## kesterite-type copper cobalt tin selenide
r2SCAN results
VB1–VB2 splitting in the spin channel of the VBM: 0.20 eV

## PdPt3In4 in R3, rhombohedral
r2SCAN results
imaginary part of the dielectric constant due to interband transitions at 0.5 eV: 29
imaginary part of the dielectric constant due to interband transitions at 0.75 eV: 36
imaginary part of the dielectric constant due to interband transitions at 1 eV: 48
imaginary part of the dielectric constant due to interband transitions at 1.25 eV: 39
imaginary part of the dielectric constant due to interband transitions at 1.5 eV: 31
imaginary part of the dielectric constant due to interband transitions at 2 eV: 23

## CuAg2Au2Zn in Pmc2_1, orthorhombic
r2SCAN results
average Cu Bader charge: 0.23 e
average Ag Bader charge: 0.08 e
average Au Bader charge: -0.47 e
average Zn Bader charge: 0.54 e

## Na3Tl3HgCl8 in R-3m
r2SCAN+rVV10 results
average volume per atom: 27.6 Å³ per atom

## RbBiCl14 in P1
r2SCAN+rVV10 results
energy above the ground-state hull: 47 meV/atom
cohesive energy: 2.06 eV per atom
crystal density: 2.85 g/cm3
SOC-corrected formation energy: -0.675 eV per atom

## ZnMnCl6 in P-31m, trigonal
HSE06 results
highest Mn on-site moment magnitude within atom-centered spheres: 3.18 μ_B

## Ba2GeF8 in C2/m, monoclinic
HSE06 results
calculated direct gap E_g^dir: 8.50 eV
calculated band gap with SOC: 8.50 eV

## CsYMnTe3 in Cmcm, orthorhombic
r2SCAN+rVV10 results
average electron effective mass: 1.80 m_e

## C22H28I4N4O2PtS2 in P-1
r2SCAN+rVV10 results
number of electrons in occupied 5p states per I atom: 5.1
barycentre of the filled part of the I 5p band referenced to the valence band edge E_v: -1.69 eV

## YRhCu in Cmcm, orthorhombic
r2SCAN results
reflectance at a wavelength of 450 nm: 54 %
reflectance at a wavelength of 550 nm: 53 %
reflectance at a wavelength of 633 nm: 52 %
reflectance at a wavelength of 650 nm: 53 %

## Sr2Al7Ge in P4mm, tetragonal
r2SCAN results
4d-projected local density of states at the Fermi level per eV per strontium atom: 0.32
3p-projected local density of states at the Fermi level per eV per aluminum atom: 0.21
4s-projected local density of states at the Fermi level per eV per germanium atom: 0.14
4p-projected local density of states at the Fermi level per eV per germanium atom: 0.14

## Zr5Al3S in P6_3/mcm, hexagonal
r2SCAN results
g(E_F): 0.57 per eV per atom

## CuAlTeS in Cc
r2SCAN results
incompressibility: 69 GPa

## Ca2LaNi4In2 in C2/m, monoclinic
r2SCAN results
3d-projected local density of states at the Fermi level per eV per calcium atom: 0.27
5d-projected local density of states at the Fermi level per eV per lanthanum atom: 0.64
4f-projected local density of states at the Fermi level per eV per lanthanum atom: 0.067
3d-projected local density of states at the Fermi level per eV per nickel atom: 0.56
5s-projected local density of states at the Fermi level per eV per indium atom: 0.041
5p-projected local density of states at the Fermi level per eV per indium atom: 0.60

## Y2CoCrO6 in P21/c
r2SCAN+U results
second-order elastic constant C44: 125 GPa
second-order elastic constant C55: 95.0 GPa
second-order elastic constant C66: 119 GPa
second-order elastic constant C15: 3.1 GPa
second-order elastic constant C25: 2.7 GPa
second-order elastic constant C35: -4.8 GPa

## Ti2TaC3 in Pnma, orthorhombic
r2SCAN results
number of electrons in occupied 3d states per Ti atom: 2.7
band center ε_3d − E_F of occupied Ti states: -3.69 eV
number of electrons in occupied 5d states per Ta atom: 3.7
number of electrons in occupied 2p states per C atom: 3.4
band center ε_2p − E_F of occupied C states: -3.92 eV

## Ba2MgAu3Ga4 in P-4m2, tetragonal
r2SCAN results
g(E_F): 0.57 per eV per atom

## LaCoZr2N4 in Cmcm
r2SCAN results
average volume per atom: 12.8 Å³ per atom

## MgPd2CuH in P4/mmm, tetragonal
r2SCAN results
g(E_F): 0.14 per eV per atom

## NaTlRuF6 in P312
r2SCAN results
mean Bader atomic volume of sodium: 8.4 Å3
mean Bader atomic volume of thallium: 32.2 Å3
mean Bader atomic volume of ruthenium: 10.6 Å3
mean Bader atomic volume of fluorine: 16.8 Å3

## La4Ru2Pd in Fdd2, orthorhombic
r2SCAN results
formation energy per atom: -0.41 eV per atom

## BaZn2GaGe in I4mm, tetragonal
r2SCAN results
imaginary part of the dielectric constant due to interband transitions at 0.5 eV: 38
imaginary part of the dielectric constant due to interband transitions at 0.75 eV: 21
imaginary part of the dielectric constant due to interband transitions at 1 eV: 13
imaginary part of the dielectric constant due to interband transitions at 1.25 eV: 16
imaginary part of the dielectric constant due to interband transitions at 1.5 eV: 17
imaginary part of the dielectric constant due to interband transitions at 2 eV: 17

## Be3(PO4)2 (beryllium orthophosphate) in C2/c, monoclinic
r2SCAN results
valence-band separation E_v1 − E_v2: 0.00 eV

## Ba2BiAlO6 in R-3m, rhombohedral
r2SCAN shifted to the HSE06 gap results
ordinary refractive index at 589 nm: 2.10
refractive index at 589 nm for light polarized along c: 2.11

## TiNiRhGe in I-4m2, tetragonal
r2SCAN results
number of electrons in occupied 3d states per Ti atom: 2.9
band center ε_3d − E_F of occupied Ti states: -2.61 eV
number of electrons in occupied 3d states per Ni atom: 8.8
band center ε_3d − E_F of occupied Ni states: -2.39 eV
number of electrons in occupied 4d states per Rh atom: 8.4
band center ε_4d − E_F of occupied Rh states: -3.34 eV

## MgAg3ZnGa in P2_1/m, monoclinic
r2SCAN results
average Mg Bader charge: 1.53 e
average Ag Bader charge: -0.54 e
average Zn Bader charge: 0.20 e
average Ga Bader charge: -0.11 e

## BaCaAg in P2_1/c, monoclinic
r2SCAN results
average volume per atom: 38.1 Å³ per atom

## ZnCr2Te4 in Fd-3m, cubic
r2SCAN+rVV10 results
asymmetry parameter of the electric field gradient at Te: 0.00

## Eu2TeI2 in R-3m
r2SCAN+rVV10 results
hole effective mass m_h* in the (001) plane: 3.9 m_e
hole effective mass along c: 39 m_e

## SrLa2Ru in P-3m1, trigonal
r2SCAN results
remark: metallic, and in good metals electrons carry most of the heat
K/G: 2.24
longitudinal wave speed c_L: 2.69 km s⁻¹
transverse sound velocity: 1.42 km s⁻¹
mean acoustic wave velocity: 1.59 km s⁻¹
θ_D: 141 K
κ_ph,min: 0.27 W/(m·K)

## NbVAu in Fmm2, orthorhombic
r2SCAN results
formation energy per atom: -0.07 eV per atom

## Mg2Hf2Zr in I4/mmm, tetragonal
r2SCAN results
shortest Mg–Mg bond length: 3.12 angstrom
shortest Hf–Zr distance: 3.15 angstrom